First-principles data

r2SCAN+rVV10 gives rhombohedral SrAgSCl (space group R$\bar{3}$m) a density-of-states mass of conduction electrons of 0.44 m₀, a conduction-band effective DOS at room temperature of 7.2e+18 cm⁻³, an energy separation between the two lowest conduction bands of 0.94 eV, an effective mass (holes) of 3.4 m₀, a hole DOS mass m$_{dh}$ of 7.3 m₀ and an effective DOS N$_v$ (T = 300 K) of 4.9e+20 cm⁻³.